| compound | symmetry | case | theory | remark | result | observed |
|---|---|---|---|---|---|---|
| Pb2CdS2Se | P-3m1 | (10-10) surface, 10.7 Å film | DFT-LDA | - | VBM depth below vacuum 5.17 eV | - |
| Bi₂In₂Eu | P-3m1 | (10-10) facet, slab thickness = 4.6 Å | DFT (PBEsol) | - | work function 4.12 eV | - |
| monoclinic NbTe₂ | - | - | DFT (PBE) | - | shortest interatomic distance 2.680 Å | - |
| AlPdLi₂ | F-43m | Zn substitutional on Al, sublattice concentration 1/8 | BLYP | - | electronic density of states near the Fermi level (within about 0.4 eV) 0.379 states/eV per atom | - |
| Y2Sc3N5 | I4/mmm | (110) surface, 9.3 Å film | DFT (PBEsol) | - | VBM depth below vacuum 3.26 eV | - |
| NbTiZrN₃ | Imm2 | (010) facet, slab thickness = 6.6 Å | DFT (PBEsol) | - | work function 2.68 eV | - |
| Al₂SeS | P6₃mc | sheet, 2 layers thick | PBE+D3(BJ) | - | electron band mass 0.51 m_0 | - |
| B3 MgO | - | (110) facet, slab thickness = 8.2 Å | AM05 | doubtful: it includes the strain energy of another functional's geometry | E_surf 1.42 J m⁻² | MgO (Fm-3m): mean surface energy = 1.04 J/m² (powder, heat of solution) |